Compound, Symmetry, System, Functional, Result
ordered AmAs0.5P0.5, P4/mmm, -, PBEsol+SOC, N(E) within ~0.4 eV of EF 1.830 states/eV per atom; largest local spin magnetic moment μ_spin 5.670 μB; magnitude of the largest atomic orbital magnetic moment 1.181 μB
Y10Ga3As3, P-62m, "Hf substituting for Y (8-fold site), 5% Hf", SCAN+rVV10, N(E) within ~0.4 eV of EF 0.657 states/eV per atom
YGe, C2/c, "neutral carbon in an interstitial position (C_i), 32-atom host supercell", r²SCAN+SOC, N(E) within ~0.4 eV of EF 0.515 states/eV per atom
Ba2MgZn3Si4, P-4m2, "lanthanum atom occupying a barium lattice site (La_Ba), sublattice concentration 1/8", HSE, N(E) within ~0.4 eV of EF 0.178 states/eV per atom
TaSnS4, P21/m, -, r²SCAN+rVV10, N(E) within ~0.4 eV of EF 0.250 states/eV per atom
tetragonal YC2, I4/mmm, "S substituting for C, 10% S", r²SCAN+SOC, N(E) within ~0.4 eV of EF 0.215 states/eV per atom
Chevrel-phase Mo6SnSe8, -, -, mBEEF, N(E) within ~0.4 eV of EF 0.449 states/eV per atom
TaMoN, P4/nmm, "chromium atom occupying a molybdenum lattice site (Cr_Mo), sublattice concentration 1/8", LDA, N(E) within ~0.4 eV of EF 0.298 states/eV per atom